Calculated properties

The complex formed by Si on the Hf site and a N interstitial in baddeleyite-type hafnia (charge 0, spin 1/2, about C1 symmetry) was studied in PBEsol on HSE06 geometries (remark: this charge is never the stable one), where its net spin on all the Hf atoms equals 0.04 electrons, its net spin on all the N atoms equals 0.64 electrons, its net spin on all the O atoms equals 0.32 electrons and its net spin on all the Si atoms equals 0.00 electrons.